First-principles data

LDA predicts that SnAl2MnO6 (R3, No. 146) has a largest spin moment on one atom of 4.759 μB. LDA gives CoTa (Immm, No. 71) a theoretical band gap of 0.0 eV. r2SCAN-L predicts that SrNiRuGe2 (I-4m2) has a volume of 19 Å³ per atom. PBEsol+DMFT predicts that SrCuO6I (P-31c) (-3% biaxial strain in the (0001) plane) has a theoretical band gap of 2.0 eV.